First-principles data

formula & symmetry & case & method & remark & work function [eV] \\
\hline
Ca4Sb2N & - & (100) slab, ~10 Å thick, indexed on the ordered crystal's axes, outermost Ca replaced by Ba & DFT (PBEsol) & - & 3.66 \\
CaAuAs & - & (11-20) film, about 11 Å thick (on the ordered crystal's own axes), with Bi for the outermost As & r2SCAN meta-GGA & doubtful & 3.61 \\
Sr3Mg2Au3Sn & Amm2 & (010) surface, 20.2 Å film & HSE06 hybrid DFT & - & 2.83 \\
MgIrAgIn(1 1 0) slab & F-43m & 4.6 Å slab & r2SCAN meta-GGA & - & 3.97 \\
LaAlGe2(0 0 1) slab & Cmcm & 7.1 Å slab & DFT-LDA & - & 3.66 \\
Sc4In2O & I4/mmm & (001) surface, 7.5 Å film & v2-sregTM & - & 3.71 \\
Au6Cu5In & P2/m & (001) surface, 19.9 Å film & r2SCAN meta-GGA & - & 4.98 \\
LaAuSn & P63mc & (11-20) surface, 7.1 Å film & HSE06 hybrid DFT & - & 3.82 \\
MnTe2 (manganese ditelluride) & P-3m1 & 2D form, 2L & rVV10+SOC & - & 4.74 \\
PdPt2Sb2(10-11) slab & R-3m & 10.3 Å slab & SG4 & - & 4.62 \\
Hf2Zn2Ga(1 0 0) slab & P4/mbm & 9.6 Å slab & DFT (PBEsol) & - & 3.72 \\
Ta4TiC5(0 1 0) slab & Immm & 4.4 Å slab & DFT (PBEsol) & - & 3.41 \\